r²SCAN gives Ni$_\text{Co}$ (next to 6 Co, 2 Ge and 3 Si) in Co$_7$Ge$_3$Si in P3m1, no. 156 (substitution level 1/21) a largest spin moment on one atom of 1.811 μB.